Calculated properties

Calculations on a two-dimensional crystal of Te2As2S (2L, parallel, top-layer Te over bottom-layer As) with r²SCAN+D3(BJ) yield a VBM depth below vacuum of 4.93 eV.